Relaxed structures from a DFT study of a free-standing 1.3 nm diameter [001] nanowire of HfSi2 (Cmcm); 30 atoms per repeat

They can include metastable forms, forms that only their symmetry keeps from distorting, and reference structures, such as a clean host or a free molecule. Many lattices were held, and may come from another functional.

A wire (10 Hf and 20 Si atoms), relaxed in PBEsol:
30
Lattice="3.6376 0 0 0 23.8 0 0 -11.9 20.6114" pbc="T F F"
Hf 0.909 5.95 4.273
Si 2.728 3.974 4.703
Si 2.728 7.926 4.703
Si 0.909 4.105 6.2
Si 0.909 7.795 6.2
Hf 2.728 5.95 7.017
Hf 2.728 2.446 7.132
Hf 2.728 9.454 7.132
Si 2.728 0.593 9.074
Si 0.909 2.322 9.141
Si 0.909 5.95 9.124
Si 0.909 9.578 9.141
Si 2.728 11.307 9.074
Si 2.728 4.171 9.166
Si 2.728 7.729 9.166
Hf 0.909 0.616 11.088
Hf 0.909 11.284 11.088
Hf 0.909 4.153 11.26
Hf 0.909 7.747 11.26
Si 2.728 2.276 11.933
Si 2.728 9.624 11.933
Si 2.728 5.95 11.986
Si 0.909 2.052 13.452
Si 0.909 9.848 13.452
Si 0.909 5.95 13.634
Hf 2.728 4.069 14.089
Hf 2.728 7.831 14.089
Si 2.728 5.95 16.078
Si 0.909 4.419 16.291
Si 0.909 7.481 16.291

A wire (10 Hf and 20 Si atoms), relaxed in r2SCAN:
30
Lattice="3.6376 0 0 0 23.8 0 0 -11.9 20.6114" pbc="T F F"
Hf 0.909 5.95 4.199
Si 2.728 3.959 4.621
Si 2.728 7.941 4.621
Si 0.909 4.088 6.093
Si 0.909 7.812 6.093
Hf 2.728 5.95 6.975
Hf 2.728 2.459 7.108
Hf 2.728 9.441 7.108
Si 2.728 0.584 9.05
Si 0.909 2.309 9.118
Si 2.728 4.175 9.149
Si 0.909 5.95 9.099
Si 2.728 7.725 9.149
Si 0.909 9.591 9.118
Si 2.728 11.316 9.051
Hf 0.909 0.636 11.081
Hf 0.909 11.265 11.081
Hf 0.909 4.144 11.256
Hf 0.909 7.756 11.256
Si 2.728 2.26 12.016
Si 2.728 5.95 12.001
Si 2.729 9.64 12.016
Si 0.909 2.036 13.504
Si 0.909 9.863 13.504
Si 0.909 5.95 13.606
Hf 2.728 4.075 14.139
Hf 2.728 7.825 14.139
Si 2.728 5.95 16.105
Si 0.909 4.455 16.459
Si 0.909 7.445 16.459
